Calculated properties

W replacing one Rh atom at a depth of 0.5 Å in Si-terminated RhSi(011) (MnP structure), lattice constants ordered b < a < c by RPBE on rescaled rev-vdW-DF2 geometries (remark: the same calculation in rev-vdW-DF2 missed its lab check on pure metals) -> E_f(W_Rh) with respect to solid W and Rh 2.87 eV, energy of the impurity at this site relative to the same kind of site 3.3 Å deep (negative means more stable here) 0.48 eV
Ta_Ir in Ir(111) (site depth 4.4 Å) by r²SCAN+rVV10 on rescaled rev-vdW-DF2 geometries (remark: the same calculation in rev-vdW-DF2 missed its lab check on pure metals) -> E_f(Ta_Ir) with respect to solid Ta and Ir -2.39 eV
O in place of one W atom 1.2 Å below the Si-terminated tetragonal WSi2(112) surface, O relaxes off the site by rev-vdW-DF2 (remark: this method missed its lab check on pure metals; metastable, as the impurity lies lower away from the site) -> ΔE for host + H2O(g) → host with O replacing one W + H2(g) + W(s) 1.51 eV, energy of the impurity at this site relative to the same kind of site 5.1 Å deep (negative means more stable here) -1.56 eV
Si in place of one Al atom 1.1 Å below the Al-terminated Al3Ta(110) surface by r²SCAN+rVV10 on rescaled rev-vdW-DF2 geometries (remark: the same calculation in rev-vdW-DF2 missed its lab check on pure metals) -> E_f(Si_Al) with respect to solid Si and Al 0.16 eV, energy of the impurity at this site relative to the same kind of site 4.0 Å deep (negative means more stable here) -0.02 eV
Si_W in W(100) (site depth 4.6 Å) by RPBE on rescaled rev-vdW-DF2 geometries (remark: the same calculation in rev-vdW-DF2 missed its lab check on pure metals) -> E_f(Si_W) with respect to solid Si and W 0.89 eV
Ge substituting for one Ni atom at a depth of 0.2 Å in Al/Ni-terminated NiAl(110), Ge displaced from the lattice site after relaxation by BEEF-vdW on rescaled rev-vdW-DF2 geometries (remark: the same calculation in rev-vdW-DF2 missed its lab check on pure metals) -> substitution energy ΔE_sub (Ge source: solid Ge, Ni sink: bulk ferromagnetic Ni) 0.57 eV, energy of the impurity at this site relative to the same kind of site 4.2 Å deep (negative means more stable here) -1.92 eV
substitutional Pt at the Al site 2.1 Å below the Al/Co-terminated CoAl(110) surface by RPBE on rescaled rev-vdW-DF2 geometries (remark: the same calculation in rev-vdW-DF2 missed its lab check on pure metals) -> E_f(Pt_Al) with respect to solid Pt and Al 1.53 eV
Sb in place of one Rh atom 5.2 Å below the Rh(110) surface by r²SCAN+rVV10 on rescaled rev-vdW-DF2 geometries (remark: the same calculation in rev-vdW-DF2 missed its lab check on pure metals) -> substitution energy of Sb for Rh (Sb referenced to gas-phase SbH3 minus 3/2 H2, Rh to solid Rh) -1.88 eV
W substituting for one Sc atom at a depth of 2.6 Å in Al/Sc-terminated Al3Sc(111) by rev-vdW-DF2 (remark: this method missed its lab check on pure metals) -> E_f(W_Sc) with respect to solid W and Sc 1.63 eV, energy of the impurity at this site relative to the same kind of site 4.9 Å deep (negative means more stable here) -0.42 eV
one P dopant at a first-layer Nb lattice site of the Nb(110) slab by RPBE on rescaled rev-vdW-DF2 geometries (remark: the same calculation in rev-vdW-DF2 missed its lab check on pure metals) -> substitution energy of P for Nb (P referenced to gas-phase PH3 minus 3/2 H2, Nb to solid Nb) -1.64 eV, energy of the impurity at this site relative to the same kind of site 4.6 Å deep (negative means more stable here) -0.74 eV
single W_Al defect 4.7 Å beneath the Al-terminated (001) surface of θ-CuAl2 by RPBE on rescaled rev-vdW-DF2 geometries (remark: the same calculation in rev-vdW-DF2 missed its lab check on pure metals) -> E_f(W_Al) with respect to solid W and Al 1.22 eV
substitutional Si at the Al site 2.1 Å below the Al/Ru-terminated RuAl(110) surface by RPBE on rescaled rev-vdW-DF2 geometries (remark: the same calculation in rev-vdW-DF2 missed its lab check on pure metals) -> E_f(Si_Al) with respect to solid Si and Al -0.35 eV, energy of the impurity at this site relative to the same kind of site 4.2 Å deep (negative means more stable here) 0.01 eV
W in place of one Mo atom 5.0 Å below the Si-terminated tetragonal MoSi2(112) surface by r²SCAN+rVV10 on rescaled rev-vdW-DF2 geometries (remark: the same calculation in rev-vdW-DF2 missed its lab check on pure metals) -> E_f(W_Mo) with respect to solid W and Mo 0.49 eV
Nb in place of one Si atom 3.1 Å below the Si-terminated C54-TiSi2(111) surface, axes a < b < c by BEEF-vdW on rescaled rev-vdW-DF2 geometries (remark: the same calculation in rev-vdW-DF2 missed its lab check on pure metals; the clean surface is partly reconstructed) -> E_f(Nb_Si) with respect to solid Nb and Si 0.90 eV, energy of the impurity at this site relative to the same kind of site 4.4 Å deep (negative means more stable here) -0.57 eV
Sn in place of one Si atom 1.9 Å below the Si-terminated PtSi(011) surface, axes b < a < c by BEEF-vdW on rescaled rev-vdW-DF2 geometries (remark: the same calculation in rev-vdW-DF2 missed its lab check on pure metals; metastable, as the impurity lies lower away from the site) -> formation energy of substitutional Sn on the Si site (relative to bulk solid α-Sn and Si) 0.92 eV, energy of the impurity at this site relative to the same kind of site 5.1 Å deep (negative means more stable here) 0.00 eV
Al in place of one Ru atom 3.9 Å below the stepped Ru(10-15) surface by BEEF-vdW on rescaled rev-vdW-DF2 geometries (remark: the same calculation in rev-vdW-DF2 missed its lab check on pure metals) -> E_f(Al_Ru) with respect to solid Al and Ru -0.80 eV
Ru_Nb in NbSi2(10-12) (Si-terminated, site depth 3.3 Å) by RPBE on rescaled rev-vdW-DF2 geometries (remark: the same calculation in rev-vdW-DF2 missed its lab check on pure metals) -> E_f(Ru_Nb) with respect to solid Ru and Nb 0.43 eV, energy of the impurity at this site relative to the same kind of site 4.1 Å deep (negative means more stable here) -0.24 eV
Cl in place of one Si atom 3.3 Å below the Ni/Si-terminated NiSi(010) surface, axes b < a < c by BEEF-vdW on rescaled rev-vdW-DF2 geometries (remark: the same calculation in rev-vdW-DF2 missed its lab check on pure metals) -> E_sub (Cl from HCl(g) − ½H2(g), Si to Si(s)) 3.21 eV, energy of the impurity at this site relative to the same kind of site 5.0 Å deep (negative means more stable here) 0.00 eV
In in place of one Mo atom 2.3 Å below the stepped Mo(321) surface by RPBE on rescaled rev-vdW-DF2 geometries (remark: the same calculation in rev-vdW-DF2 missed its lab check on pure metals) -> substitution energy of In for Mo (In referenced to gas-phase InH3 minus 3/2 H2, Mo to solid Mo) -0.33 eV, energy of the impurity at this site relative to the same kind of site 4.0 Å deep (negative means more stable here) 0.25 eV
niobium replacing one aluminum atom in the outermost layer of the (110) surface of IrAl terminated by aluminum and iridium by rev-vdW-DF2 (remark: this method missed its lab check on pure metals) -> E_f(Nb_Al) with respect to solid Nb and Al 0.95 eV, energy of the impurity at this site relative to the same kind of site 4.4 Å deep (negative means more stable here) -0.65 eV
B-doped Cu(100) (one substitutional dopant, site 1.8 Å below the surface) by BEEF-vdW on rescaled rev-vdW-DF2 geometries (remark: the same calculation in rev-vdW-DF2 missed its lab check on pure metals) -> substitution energy of B for Cu (B referenced to gas-phase BH3 minus 3/2 H2, Cu to solid Cu) 0.77 eV, energy of the impurity at this site relative to the same kind of site 5.4 Å deep (negative means more stable here) -0.26 eV
Ru substituting for one Si atom at a depth of 4.2 Å in Si-terminated TaSi2(10-12) by RPBE on rescaled rev-vdW-DF2 geometries (remark: the same calculation in rev-vdW-DF2 missed its lab check on pure metals) -> E_f(Ru_Si) with respect to solid Ru and Si 1.56 eV
B substituting for one Si atom at a depth of 0.6 Å in Co/Si-terminated CoSi(100) by BEEF-vdW on rescaled rev-vdW-DF2 geometries (remark: the same calculation in rev-vdW-DF2 missed its lab check on pure metals; the clean slab may be magnetic) -> substitution energy of B for Si (B referenced to gas-phase BH3 minus 3/2 H2, Si to solid Si) 0.76 eV
Sb substituting for one Rh atom at a depth of 0.2 Å in Al/Rh-terminated RhAl(110), Sb displaced from the lattice site after relaxation by r²SCAN+rVV10 on rescaled rev-vdW-DF2 geometries (remark: the same calculation in rev-vdW-DF2 missed its lab check on pure metals) -> substitution energy of Sb for Rh (Sb referenced to gas-phase SbH3 minus 3/2 H2, Rh to solid Rh) -0.20 eV, energy of the impurity at this site relative to the same kind of site 4.3 Å deep (negative means more stable here) -4.24 eV
Al substituting for one Si atom at a depth of 4.5 Å in Si-terminated CoSi2(111) by RPBE on rescaled rev-vdW-DF2 geometries (remark: the same calculation in rev-vdW-DF2 missed its lab check on pure metals; the thin clean slab is slightly more stable with its upper planes slid) -> E_f(Al_Si) with respect to solid Al and Si 0.13 eV, energy of the impurity at this site relative to the same kind of site 6.1 Å deep (negative means more stable here) 0.01 eV
Co in place of one Ta atom 2.2 Å below the Ta(110) surface by rev-vdW-DF2 (remark: this method missed its lab check on pure metals; its moment differs between functionals, so its structure may too) -> formation energy of substitutional Co with respect to elemental solid Ta and ferromagnetic bulk Co 0.25 eV
Ag on Ti's site in amorphous Ti42C17N41, mean over sites by PBEsol on r²SCAN geometries (remark: not checked against measurements; a learned potential made the glass) -> formation energy of the substitutional atom, bulk Ag and Ti references 4.91 eV
ferromagnetic Co(0001) slab with one In-for-Co substitution 4.0 Å below the surface by RPBE on rescaled rev-vdW-DF2 geometries (remark: the same calculation in rev-vdW-DF2 missed its lab check on pure metals) -> energy to replace one cobalt atom with indium, referred to gaseous InH3 less 3/2 H2 and to ferromagnetic solid cobalt -0.51 eV
Hf in place of one Pd atom in the top plane of the Pd(100) surface by RPBE on rescaled rev-vdW-DF2 geometries (remark: the same calculation in rev-vdW-DF2 missed its lab check on pure metals) -> E_f(Hf_Pd) with respect to solid Hf and Pd -3.10 eV, energy of the impurity at this site relative to the same kind of site 3.9 Å deep (negative means more stable here) 0.92 eV
Zn_Si in ScSi(010) (Sc-terminated, site depth 2.1 Å), axes c < a < b by r²SCAN+rVV10 on rescaled rev-vdW-DF2 geometries (remark: the same calculation in rev-vdW-DF2 missed its lab check on pure metals; run without spin, though it may be magnetic) -> E_f(Zn_Si) with respect to solid Zn and Si 0.86 eV
Al substituting for one Si atom at a depth of 5.3 Å in Si-terminated ZrSi2(021), axes c < a < b by BEEF-vdW on rescaled rev-vdW-DF2 geometries (remark: the same calculation in rev-vdW-DF2 missed its lab check on pure metals) -> E_f(Al_Si) with respect to solid Al and Si 0.28 eV
Ge in place of one Pt atom 2.3 Å below the Pt(111) surface by r²SCAN+rVV10 on rescaled rev-vdW-DF2 geometries (remark: the same calculation in rev-vdW-DF2 missed its lab check on pure metals) -> E_f(Ge_Pt) with respect to solid Ge and Pt -1.08 eV, energy of the impurity at this site relative to the same kind of site 4.6 Å deep (negative means more stable here) -0.16 eV